First-principles data

We ran LAK on r²SCAN geometries on a Ga atom (bonded to 4 O; 3.55 Å from the defect) at an O vacancy holding one H (charge -1; as H on metal; the missing O was bonded to 2 In and 1 Ga; nearest metals Ga at 1.7 Å, In at 2.6 Å, Ga at 3.2 Å, Zn at 3.3 Å and In at 3.5 Å) in amorphous InGaZnO4 of low density (4.75 g/cm³) (remark: such values missed their lab check; a learned potential made the glass; it may ionize in a larger cell; metals trap two of the electrons, and in HSE06 such forms are almost never as stable as charge +1) and found that its ⁷¹Ga C_Q is -17.2 MHz.

When a Ga atom (bonded to 4 O; to 5 O without the defect; 2.72 Å from the defect) at an O vacancy (charge 0; the missing O was bonded to 1 In and 3 Ga; nearest metals In at 1.5 Å, Ga at 1.6 Å, Ga at 2.7 Å, Ga at 2.7 Å and Ga at 3.1 Å) in amorphous In-Ga oxide (In:Ga = 1:1) is calculated with HSE06 on r²SCAN geometries (remark: such values missed their lab check; a learned potential made the glass; includes a lasting rearrangement of the glass; the sign means little, as η is near 1), the ⁷¹Ga C_Q is 15.7 MHz.

We ran DFT-r2SCAN on a Ga atom (bonded to 5 O; 3.97 Å from the defect) at an O vacancy (charge +2; the missing O was bonded to 2 In and 1 Zn; nearest metals In at 2.2 Å, In at 2.5 Å, Zn at 2.7 Å, Ga at 3.4 Å and Ga at 3.5 Å) in amorphous In-Ga-Zn-O (In:Ga:Zn = 1:3:2) (remark: such values missed their lab check; a learned potential made the glass; includes a lasting rearrangement of the glass) and found that its ⁷¹Ga C_Q is -11.9 MHz and its quadrupolar asymmetry is 0.56.

We ran HSE06 on r²SCAN geometries on a Ga atom (neighbours O at 1.80, 1.83, 1.86 and 1.89 Å; nearest metal Ga at 3.13 Å; 2.51 Å from the defect) at interstitial H (charge +1; as a hydroxyl; nearest metals Ga at 2.5 Å, In at 2.7 Å, In at 3.0 Å, In at 3.3 Å and Zn at 3.5 Å) in amorphous In-Ga-Zn oxide (In:Ga:Zn = 2:1:1) (remark: such values missed their lab check; a learned potential made the glass) and found that its ⁷¹Ga C_Q is 21.6 MHz and its quadrupolar asymmetry is 0.41.

When a Ga atom (bonded to 4 O; 3.93 Å from the defect) at an O vacancy holding one H (charge +1; as H on metal; the missing O was bonded to 2 In and 1 Ga; nearest metals Ga at 1.6 Å, In at 2.2 Å, In at 2.6 Å, In at 3.2 Å and In at 3.6 Å) in amorphous In-Ga-Zn-O (In:Ga:Zn = 3:1:1) is calculated with DFT-r2SCAN (remark: such values missed their lab check; a learned potential made the glass), the ⁷¹Ga C_Q is -18.0 MHz and the quadrupolar asymmetry is 0.73.

When a Ga atom (bonded to 4 O; 2.85 Å from the defect) at an O vacancy holding two H (charge +2; as one H on metal and a hydroxyl; the missing O was bonded to 4 Ga; nearest metals Ga at 1.8 Å, Ga at 2.1 Å, Ga at 2.2 Å, Ga at 2.4 Å and Ga at 3.3 Å) in amorphous Ga₂O₃ is calculated with LAK on r²SCAN geometries (remark: such values missed their lab check; a learned potential made the glass), the ⁷¹Ga C_Q is 12.4 MHz.

When a Ga atom (bonded to 4 O; 2.53 Å from the defect) at interstitial H (charge -1; as H on metal; nearest metals Ga at 1.6 Å, Zn at 1.9 Å, Ga at 2.5 Å, Zn at 3.2 Å and Zn at 3.5 Å) in amorphous In-Ga-Zn oxide (In:Ga:Zn = 1:3:6) is calculated with DFT-r2SCAN (remark: such values missed their lab check; a learned potential made the glass; usually not the lowest form at this charge), the ⁷¹Ga C_Q is 12.6 MHz and the quadrupolar asymmetry is 0.85.